Computed values

orthorhombic CaNbO₃(100) surface, thickness t = 8.5 Å by PBEsol => specific surface energy 1.4 J m-2
tetragonal Co1 Ni2(001) surface (space group No. 141), thickness t = 20.7 Å by r2SCAN => specific surface energy 2.5 J m-2